DFT results

We ran PBEsol+D3(BJ)-ATM+SOC on InSb2Sn in P4/mmm ((001)-plane biaxial strain: -2%) and found that its mean in-plane stress, positive in tension is -4.134 GPa.
When Cd3MgO4 in Pmmm ((001)-plane biaxial strain: +3%) is calculated with r²SCAN, the mean in-plane stress, positive in tension is 6.755 GPa.
We ran PBEsol on CoPd in Pmma ((001)-plane biaxial strain: -1.5%) and found that its mean in-plane stress, positive in tension is -5.769 GPa.
When Ir3Y2Zr in P4/mmm ((001)-plane biaxial strain: -1%) is calculated with r²SCAN, the mean in-plane stress, positive in tension is -2.686 GPa.
We ran PBEsol on InPt2Y2 in P4/mbm ((001)-plane biaxial strain: -1.5%) and found that its mean in-plane stress, positive in tension is -2.031 GPa.
We ran PBEsol on AuBr2ClK2Rb2 in P2/m ((001)-plane biaxial strain: +2.4%) and found that its mean in-plane stress, positive in tension is 0.406 GPa.
When Co6PdPt5 in Immm ((001)-plane biaxial strain: +1.6%) is calculated with PET-OMat-S (machine-learned potential), the mean in-plane stress, positive in tension is 3.465 GPa.
We ran PBEsol on Fe3Mn2Ni2 in I4mm ((110) in-plane biaxial strain of -3%, no out-of-plane cell relaxation) (remark: doubtful) and found that its mean in-plane stress, positive in tension is -15.77 GPa.
We ran PBEsol on S2Sb2Sn2Te3 in Cm ((100)-plane biaxial strain: -3%) and found that its mean in-plane stress, positive in tension is -3.487 GPa.
When Ga4SiSr2Zn3 in P-4m2 ((001)-plane biaxial strain: +0.8%) is calculated with r²SCAN, the mean in-plane stress, positive in tension is 0.835 GPa.
We ran rev-vdW-DF2 on HfRe2S3Se2Te in Cm ((001) in-plane biaxial strain of -2.4%, no out-of-plane cell relaxation) and found that its mean in-plane stress, positive in tension is -5.373 GPa.
We ran PBEsol on D019 Fe3Ga ((0001) in-plane biaxial strain of +3%, no out-of-plane cell relaxation) and found that its mean in-plane stress, positive in tension is 11.12 GPa.
We ran PBEsol on Mn2CoGe in P4/mmm (+3% biaxial strain in the (001) plane) and found that its mean in-plane stress, positive in tension is 7.375 GPa.
When Na2CuSbS4 in Amm2 (-1.5% biaxial strain in the (001) plane) is calculated with PBEsol, the mean in-plane stress, positive in tension is -0.541 GPa.
We ran LDA on AlCo2Ta2 in P4/mbm ((001)-plane biaxial strain: +1.5%) and found that its mean in-plane stress, positive in tension is 4.117 GPa.
We ran HSEsol on Ag2Pd3 in P4/mmm ((001)-plane biaxial strain: +2%) and found that its mean in-plane stress, positive in tension is 2.352 GPa.
We ran PBEsol on Ba2HgAs2 in Cmc21 (-2.4% biaxial strain in the (001) plane, other dimensions held) and found that its mean in-plane stress, positive in tension is -2.684 GPa.
We ran LDA on carbon bisulfide in Cmce ((001) in-plane biaxial strain of -2.4%, no out-of-plane cell relaxation) (remark: doubtful: it relaxed to a cell whose proportions differ from the given one's by over 8%) and found that its mean in-plane stress, positive in tension is -0.658 GPa.
When manganese mononitride in I4/mmm ((001)-plane biaxial strain: +2%) is calculated with PBEsol, the mean in-plane stress, positive in tension is 9.314 GPa.
We ran PBEsol on zeta′-Au5Sn ((0001)-plane biaxial strain: -3%) and found that its mean in-plane stress, positive in tension is -7.250 GPa.
We ran PBEsol on Hg3MnSe4 in P-43m ((111)-plane biaxial strain: +0.5%) and found that its mean in-plane stress, positive in tension is 0.402 GPa.
We ran r²SCAN on AgAu2Ca3Tl3 in P-62m ((0001)-plane biaxial strain: -1.5%) and found that its mean in-plane stress, positive in tension is -1.416 GPa.
We ran PBEsol on CrIr7 in Fm-3m (+1.5% biaxial strain in the (111) plane) and found that its mean in-plane stress, positive in tension is 11.04 GPa.
We ran PBEsol on Cs2NaYbCl6 in Fm-3m (+2.4% biaxial strain in the (001) plane) (remark: 4f levels left out) and found that its mean in-plane stress, positive in tension is 0.983 GPa.
We ran vdW-DF2 on HgPb3Se2Te2 in Cmmm ((010)-plane biaxial strain: +2.4%) and found that its mean in-plane stress, positive in tension is 1.798 GPa.
When hexagonal-diamond germanium in P6_3/mmc ((11-20)-plane biaxial strain: +3%) is calculated with MS-PBEl, the mean in-plane stress, positive in tension is 4.496 GPa.
When Ge12SiSn3 in R3m ((0001)-plane biaxial strain: +1.6%) is calculated with r2SCAN+rVV10, the mean in-plane stress, positive in tension is 2.257 GPa.
When barium tetragermanate in P321 ((11-20) in-plane biaxial strain of +1.6%, no out-of-plane cell relaxation) is calculated with PBEsol, the mean in-plane stress, positive in tension is 3.345 GPa.
We ran PBEsol+D3(BJ) on half-Heusler CuMgSb ((001)-plane biaxial strain: +1.5%) (remark: doubtful) and found that its mean in-plane stress, positive in tension is 1.944 GPa.
We ran PBEsol on indium monobismuthide in P4/nmm ((100) in-plane biaxial strain of -3.6%, no out-of-plane cell relaxation) and found that its mean in-plane stress, positive in tension is -3.923 GPa.
When CoGaGe in P4/nmm ((001)-plane biaxial strain: -2.4%) is calculated with PBEsol, the mean in-plane stress, positive in tension is -6.482 GPa.
When AgAu2Pb in Cmc2_1 ((100)-plane biaxial strain: -2.25%) is calculated with PBEsol, the mean in-plane stress, positive in tension is -0.278 GPa.